Simulation summary

We ran BEEF-vdW on YLuCd2P2O2 (P2/m, No. 10) (remark: doubtful: it includes the strain energy of another functional's geometry) and found that its formation enthalpy is -1.7 eV per atom.